Simulation summary

Calculations on gallium incorporated on the carbon sublattice in 3C-SiC (charge -1, no free-carrier scattering, 1e20 defects/cm³) with PBEsol (partly with r²SCAN force constants) + T-matrix and Boltzmann transport (remark: the same calculation in r2SCAN missed its lab check on dopants that give free carriers; may not be converged in the phonon mesh) yield a lattice thermal conductivity at 300 K (with only the defect's mass change) of 226 W/(m K).
With r²SCAN + T-matrix and Boltzmann transport, we obtain for hydrogen incorporated on the arsenic sublattice in cubic BAs (neutral, H relaxed off the site, 1e20 defects/cm³) (remark: this method missed its lab check) a lattice thermal conductivity at 300 K (free paths limited by boundaries to 20 nm) of 15.9 W/(m K), a lattice thermal conductivity at 300 K (free paths limited by boundaries to 100 nm) of 33.7 W/(m K) and a lattice thermal conductivity at 300 K (free paths limited by boundaries to 1000 nm) of 54.7 W/(m K).
With PBEsol (partly with r²SCAN force constants) + T-matrix and Boltzmann transport, we obtain for antimony incorporated on the phosphorus sublattice in zinc blende BP (F$\bar{4}$3m) (neutral, 1e20 defects/cm³) (remark: the same calculation in r2SCAN missed its lab check) a lattice thermal conductivity at 300 K (free paths limited by boundaries to 20 nm) of 26.9 W/(m K), a lattice thermal conductivity at 300 K (free paths limited by boundaries to 100 nm) of 59.2 W/(m K) and a lattice thermal conductivity at 300 K (free paths limited by boundaries to 1000 nm) of 93.9 W/(m K).
Calculations on hafnium incorporated on the gallium sublattice in zinc blende GaAs (charge +1, no free-carrier scattering) with PBEsol (partly with r²SCAN force constants) + T-matrix and Boltzmann transport (remark: the same calculation in r2SCAN missed its lab check on dopants that give free carriers; the defect's scattering is probably a little low; from a small supercell, whose images affect the defect strongly) yield a lattice thermal conductivity at 300 K (1e17 defects/cm³) of 35.8 W/(m K), a lattice thermal conductivity at 300 K (1e18 defects/cm³) of 34.9 W/(m K), a lattice thermal conductivity at 300 K (1e19 defects/cm³) of 29.7 W/(m K), a lattice thermal conductivity at 300 K (1e20 defects/cm³) of 18.3 W/(m K) and a lattice thermal conductivity at 300 K (1e21 defects/cm³) of 7.49 W/(m K).
Calculations on interstitial oxygen in zinc blende GaP (neutral, 1e20 defects/cm³) with r²SCAN + T-matrix and Boltzmann transport (remark: this method missed its lab check; rough, as an atom is too loosely held to be harmonic) yield a lattice thermal conductivity at 300 K (with only the defect's force-constant change, as if it had no mass) of 51.7 W/(m K).
Calculations on cobalt incorporated on the boron sublattice in BN (F$\bar{4}$3m) (charge -1, 3 unpaired electrons, no free-carrier scattering, 1e20 defects/cm³) with r²SCAN + T-matrix and Boltzmann transport (remark: this method missed its lab check on dopants that give free carriers; leaves out scattering by the defect's spin or reorientation) yield a lattice thermal conductivity at 300 K (with only the defect's mass change) of 373 W/(m K).
Calculations on β-Si$_{3}$N$_{4}$ (averaged over directions) with PBEsol (partly with r²SCAN force constants) + Boltzmann transport (3- and 4-phonon and isotope scattering) (remark: the same calculation in r2SCAN missed its lab check; this method makes the pure crystal's conductivity far too high) yield a lattice thermal conductivity at 300 K (free paths limited by boundaries to 20 nm) of 23.2 W/(m K), a lattice thermal conductivity at 300 K (free paths limited by boundaries to 100 nm) of 58.8 W/(m K) and a lattice thermal conductivity at 300 K (free paths limited by boundaries to 1000 nm) of 119 W/(m K).
With r²SCAN + T-matrix and Boltzmann transport, we obtain for P on In's site in ZnInGaO4 (R3m) (ordered model, charge +2, no free-carrier scattering, 1e20 defects/cm³, averaged over directions) (remark: this method missed its lab check on dopants that give free carriers; the real, disordered material conducts heat much less well) a lattice thermal conductivity at 300 K (with only the defect's mass change) of 23.2 W/(m K).
Calculations on phosphorus incorporated on the indium sublattice in zinc blende InAs (charge +2, no free-carrier scattering, 1e20 defects/cm³) with r²SCAN + T-matrix and Boltzmann transport (remark: this method missed its lab check on dopants that give free carriers; the host's gap nearly or wholly closes in this functional) yield a lattice thermal conductivity at 300 K (with only the defect's mass change) of 19.6 W/(m K).
Calculations on As on In's site in wurtzite InN (P63mc) (charge +2, no free-carrier scattering, 1e20 defects/cm³, averaged over directions) with HSE06 (partly with r²SCAN force constants) + T-matrix and Boltzmann transport (remark: the same calculation in r2SCAN missed its lab check on dopants that give free carriers) yield a lattice thermal conductivity at 300 K (with only the defect's mass change) of 100 W/(m K).
With HSE06 (partly with r²SCAN force constants) + T-matrix and Boltzmann transport, we obtain for manganese incorporated on the aluminum sublattice in wurtzite AlN (P6$_{3}$mc) (charge +2, 2 unpaired electrons, no free-carrier scattering, averaged over directions) (remark: the same calculation in r2SCAN missed its lab check on dopants that give free carriers; the defect's scattering is probably a little low; leaves out scattering by the defect's spin or reorientation) a lattice thermal conductivity at 300 K (1e17 defects/cm³) of 340 W/(m K), a lattice thermal conductivity at 300 K (1e18 defects/cm³) of 336 W/(m K), a lattice thermal conductivity at 300 K (1e19 defects/cm³) of 306 W/(m K), a lattice thermal conductivity at 300 K (1e20 defects/cm³) of 192 W/(m K) and a lattice thermal conductivity at 300 K (1e21 defects/cm³) of 78.3 W/(m K).
Calculations on carbon incorporated on the zirconium sublattice in baddeleyite (ZrO$_{2}$) (neutral, C relaxed off the site, like an interstitial beside a vacancy, 1e20 defects/cm³, averaged over directions) with r²SCAN + T-matrix and Boltzmann transport (remark: this method missed its lab check; the host's anharmonic force constants fit less well than usual) yield a lattice thermal conductivity at 300 K (with only the defect's mass change) of 10.4 W/(m K) and a lattice thermal conductivity at 300 K (with only the defect's force-constant change) of 7.79 W/(m K).
Calculations on tungsten incorporated on the aluminum sublattice in α-Al$_{2}$O$_{3}$ (R$\bar{3}$c) (charge +3, no free-carrier scattering, 1e20 defects/cm³) with r²SCAN + T-matrix and Boltzmann transport (remark: this method missed its lab check on dopants that give free carriers; the defect's scattering is probably a little low) yield a lattice thermal conductivity at 300 K (perpendicular to c) of 23.2 W/(m K) and a lattice thermal conductivity at 300 K (along c) of 24.1 W/(m K).
With HSE06 (partly with r²SCAN force constants) + T-matrix and Boltzmann transport, we obtain for arsenic incorporated on the gallium sublattice in monoclinic Ga$_{2}$O$_{3}$ (octahedral Ga site, neutral, 1e20 defects/cm³, averaged over directions) (remark: the same calculation in r2SCAN missed its lab check) a lattice thermal conductivity at 300 K (with only the defect's mass change) of 16.2 W/(m K) and a lattice thermal conductivity at 300 K (with only the defect's force-constant change) of 14.6 W/(m K).
With r²SCAN + T-matrix and Boltzmann transport, we obtain for a substitutional nitrogen dopant in diamond (C) (charge +1, no free-carrier scattering, 1e20 defects/cm³) (remark: this method missed its lab check on dopants that give free carriers) a lattice thermal conductivity at 300 K (with only the defect's mass change) of 2230 W/(m K) and a lattice thermal conductivity at 300 K (with only the defect's force-constant change) of 1920 W/(m K).
Calculations on a substitutional sulfur dopant in diamond cubic Si (Fd$\bar{3}$m) (charge +1, 1 unpaired electron, no free-carrier scattering) with PBEsol (partly with r²SCAN force constants) + T-matrix and Boltzmann transport (remark: the same calculation in r2SCAN missed its lab check on dopants that give free carriers; leaves out scattering by the defect's spin or reorientation; rough, as it's largely extrapolated to long waves; from a small supercell, whose images affect the defect strongly) yield a lattice thermal conductivity at 300 K (1e21 defects/cm³) of 27.7 W/(m K).